HfTiO₄ [P2/c, no. 13] / PBEsol (remark: without LO-TO splitting) / highest-frequency Γ mode without LO–TO splitting: 812 cm^-1
Zn₄Pt₂GaSi [P6̄m2, no. 187] / PBEsol (remark: without LO-TO splitting) / highest-frequency Γ mode without LO–TO splitting: 316 cm^-1